a model fitted to full electron-phonon transport (PBEsol, on bands fitted to HSE06's) gives Ca4CdO5 (I4/m) (carriers: electrons) a best power factor with electrons, as a mean over directions, by a model fitted to full matrix elements of 3.3 μW/(cm K²).